First-principles data

crystal; symmetry; case; functional; remark; result
magnesium zinc nitride Mg2ZnN2; C2/m; -; GGA-PBEsol; doubtful; "mean clamped-ion dielectric constant 6.203; average κ_L at 300 K 8.162 W/mK; mean κ_lat of the monoisotopic crystal at T = 300 K 8.382 W/mK; zero-frequency electronic refractive index (directional average) 2.490"
lithium barium scandium arsenide LiBaScAs2; I-4m2; -; GGA-PBEsol; doubtful; "mean clamped-ion dielectric constant 11.43; zero-frequency electronic refractive index (directional average) 3.381"
strontium beryllium phosphide SrBe2P2; P-3m1; -; GGA-PBEsol; doubtful; "mean clamped-ion dielectric constant 10.20; zero-frequency electronic refractive index (directional average) 3.194"
LiThNTe; R-3m; -; GGA-PBEsol; doubtful; "mean clamped-ion dielectric constant 7.823; zero-frequency electronic refractive index (directional average) 2.797"
TlTeS; P1; biaxial ε_∥ = +2.25%, (001) plane; r²SCAN; doubtful; "mean clamped-ion dielectric constant 9.730; zero-frequency electronic refractive index (directional average) 3.119"
SrTiP2O8; C2/m; at the lattice parameters of SrHfP2O8; r²SCAN; -; "mean clamped-ion dielectric constant 3.290; zero-frequency electronic refractive index (directional average) 1.814"
ordered Cd0.125Mg0.875O; P3m1; -; DFT-LDA; -; "mean clamped-ion dielectric constant 3.266; zero-frequency electronic refractive index (directional average) 1.807; optical anisotropy Δn (n_e − n_o) 0.032"
Sr2OPo; P4/nmm; -; AM05; -; "mean clamped-ion dielectric constant 6.094; zero-frequency electronic refractive index (directional average) 2.469; optical anisotropy Δn (n_e − n_o) -0.165"
Sr2GeSe4; P21/m; -; r²SCAN; -; "mean clamped-ion dielectric constant 5.374; zero-frequency electronic refractive index (directional average) 2.318"
Sr2ScSbO6; Fm-3m; -; DFT-LDA; -; "mean clamped-ion dielectric constant 4.197; zero-frequency electronic refractive index (directional average) 2.049; optical anisotropy Δn (n_e − n_o) 0.000"
KTe; Pbam; -; GGA-PBEsol; doubtful; "mean clamped-ion dielectric constant 8.204; zero-frequency electronic refractive index (directional average) 2.864"
sodium lutetium ruthenium hydride NaLuRuH6; F-43m; -; HLE16; -; "mean clamped-ion dielectric constant 4.866; zero-frequency electronic refractive index (directional average) 2.206; optical anisotropy Δn (n_e − n_o) 0.000"
KLi4NBr2; R-3m; -; r2SCAN+D4; -; "mean clamped-ion dielectric constant 3.533; zero-frequency electronic refractive index (directional average) 1.880"
lead cadmium selenide Pb3CdSe4; C2/m; biaxial ε_∥ = -1.5%, (010) plane; r²SCAN; doubtful; "mean clamped-ion dielectric constant 14.98; zero-frequency electronic refractive index (directional average) 3.871"
ordered Mg0.25Cd0.25Hg0.5S; Pm; -; r2SCAN+D3(BJ)-ATM; doubtful; "mean clamped-ion dielectric constant 6.107; zero-frequency electronic refractive index (directional average) 2.471"
ordered BeTe0.75Se0.25; Amm2; -; r²SCAN; -; "mean clamped-ion dielectric constant 6.297; zero-frequency electronic refractive index (directional average) 2.509"